Calculated properties

Formula; System; Method; Remark; Energy of attraction between the defect and the domain wall (negative if they repel) [eV]; Absolute difference in defect energy between the two domains [eV]
vacancy on the O sublattice at the 180° ferroelectric domain wall on (010) in polar orthorhombic (Pca2₁) HfO2; with the tetragonal pattern kept and the polar layers in register, at -1% biaxial strain across the polar axis, charge 0, defect at (0.25, 0.75, 0.25) of the non-polar parent's cell, 3-fold O site, one defect per 53 Å² of wall; r²SCAN on r²SCAN+rVV10 geometries; not checked against measurements; 0.068; 0.000